[r²SCAN] clinopyroxene ZnSiO₃ (space group C2/c): elongation of the Wulff shape = 1.42, Wulff shape flatness = 1.18, surface area fraction of the dominant form on the equilibrium crystal shape = 24 %, weighted surface energy of the Wulff shape = 1.08 J m⁻², formation energy E_f of 5 nm NPs = -2.364 eV/atom, ECS sphericity = 0.909
[r2SCAN+rVV10] titanium nitride (Ti₅N₂) (space group C2/c): elongation of the Wulff shape = 1.08, Wulff shape flatness = 1.03, surface area fraction of the dominant form on the equilibrium crystal shape = 25 %, weighted surface energy of the Wulff shape = 2.599 J m⁻², formation energy E_f of 5 nm NPs = -0.994 eV/atom, ECS sphericity = 0.95
[r²SCAN] hafnium nickel silicide (Hf₄Ni₄Si₇) (space group I4/mmm): elongation of the Wulff shape = 1, Wulff shape flatness = 1.06, surface area fraction of the dominant form on the equilibrium crystal shape = 25.3 %, weighted surface energy of the Wulff shape = 1.96 J m⁻², formation energy E_f of 5 nm NPs = -0.537 eV/atom, ECS sphericity = 0.97
[r2SCAN+rVV10] indium bismuth telluride (In₅Bi₂Te) (space group Cm): elongation of the Wulff shape = 1.03, Wulff shape flatness = 1.072, surface area fraction of the dominant form on the equilibrium crystal shape = 17 %, weighted surface energy of the Wulff shape = 0.47 J m⁻², formation energy E_f of 5 nm NPs = 0.024 eV/atom, ECS sphericity = 0.95
[r2SCAN+rVV10] scandium zinc antimonide (Sc₅Zn₂Sb) (space group I4/mcm): elongation of the Wulff shape = 1, Wulff shape flatness = 1.15, surface area fraction of the dominant form on the equilibrium crystal shape = 15 %, weighted surface energy of the Wulff shape = 1.49 J m⁻², formation energy E_f of 5 nm NPs = -0.300 eV/atom, ECS sphericity = 0.97
[r²SCAN] vanadium silicide (V₅Si₃) (space group I4/mcm): elongation of the Wulff shape = 1, Wulff shape flatness = 1.119, surface area fraction of the dominant form on the equilibrium crystal shape = 28 %, weighted surface energy of the Wulff shape = 2.61 J m⁻², formation energy E_f of 5 nm NPs = -0.366 eV/atom, ECS sphericity = 0.98
[r²SCAN] La2MgRhO6 (space group P21/c): elongation of the Wulff shape = 1.03, Wulff shape flatness = 1.03, surface area fraction of the dominant form on the equilibrium crystal shape = 28 %, weighted surface energy of the Wulff shape = 1.411 J m⁻², formation energy E_f of 5 nm NPs = -2.656 eV/atom, ECS sphericity = 0.94
[r²SCAN] intermetallic V₄Ni₅ (space group I4/mmm): elongation of the Wulff shape = 1, Wulff shape flatness = 1.04, weighted surface energy of the Wulff shape = 2.38 J m⁻², formation energy E_f of 5 nm NPs = 0.100 eV/atom
[r2SCAN+rVV10] Sc3Se4 (space group C2/m): elongation of the Wulff shape = 1.06, Wulff shape flatness = 1.12, surface area fraction of the dominant form on the equilibrium crystal shape = 58 %, weighted surface energy of the Wulff shape = 0.624 J m⁻², formation energy E_f of 5 nm NPs = -1.855 eV/atom, ECS sphericity = 0.84
[r2SCAN+rVV10] Li2MgPb (space group Fm-3m): elongation of the Wulff shape = 1, Wulff shape flatness = 1, weighted surface energy of the Wulff shape = 0.698 J m⁻², formation energy E_f of 5 nm NPs = -0.200 eV/atom, ECS sphericity = 0.96
[r2SCAN+rVV10] Li2CuGe (space group F-43m): elongation of the Wulff shape = 1, Wulff shape flatness = 1, surface area fraction of the dominant form on the equilibrium crystal shape = 98 %, weighted surface energy of the Wulff shape = 0.844 J m⁻², formation energy E_f of 5 nm NPs = -0.228 eV/atom, ECS sphericity = 0.86
[r²SCAN] zirconium niobium carbide (ZrNb₃C₄) (space group R-3m): elongation of the Wulff shape = 1, Wulff shape flatness = 1, surface area fraction of the dominant form on the equilibrium crystal shape = 100 %, weighted surface energy of the Wulff shape = 1.60 J m⁻², formation energy E_f of 5 nm NPs = -0.565 eV/atom, ECS sphericity = 0.81
[r²SCAN] intermetallic MgNbPt₂ (space group P4/mmm): elongation of the Wulff shape = 1, Wulff shape flatness = 1.15, weighted surface energy of the Wulff shape = 1.895 J m⁻², formation energy E_f of 5 nm NPs = -0.570 eV/atom, ECS sphericity = 0.94
[r2SCAN+rVV10] PdGeTe₄ (space group P2/m): elongation of the Wulff shape = 1, Wulff shape flatness = 1.54, surface area fraction of the dominant form on the equilibrium crystal shape = 34 %, weighted surface energy of the Wulff shape = 0.43 J m⁻², formation energy E_f of 5 nm NPs = -0.081 eV/atom, ECS sphericity = 0.89
[r²SCAN] Y5Si4 (space group P21/c): elongation of the Wulff shape = 1.05, Wulff shape flatness = 1.042, surface area fraction of the dominant form on the equilibrium crystal shape = 18 %, weighted surface energy of the Wulff shape = 1.24 J m⁻², formation energy E_f of 5 nm NPs = -0.608 eV/atom, ECS sphericity = 0.96
[r2SCAN+rVV10] defect chalcopyrite CdGa2Se4 (space group I-4): elongation of the Wulff shape = 1.07, Wulff shape flatness = 1, surface area fraction of the dominant form on the equilibrium crystal shape = 38 %, weighted surface energy of the Wulff shape = 0.62 J m⁻², formation energy E_f of 5 nm NPs = -0.609 eV/atom, ECS sphericity = 0.95